## vacant O site near the interface of (001)-oriented monoclinic HfO$_{2}$ on amorphous SiO$_{2}$, 0.6 angstroms inside the SiO$_{2}$ (amorphous) from interface 1
HSE06 hybrid DFT results
remark: one site in one model; this method missed its lab check
ε(+2/0) − E$_{VBM}$ (monoclinic HfO$_{2}$): 4.13 eV
ε(0/-1) − E$_{VBM}$ (monoclinic HfO$_{2}$): 5.54 eV